| compound | symmetry | method | remark | energy of formation [eV/atom] |
|---|---|---|---|---|
| Ga8Te3Se5 | #156 | r2SCAN+rVV10 | doubtful: it includes the strain energy of another functional's geometry | -0.5 |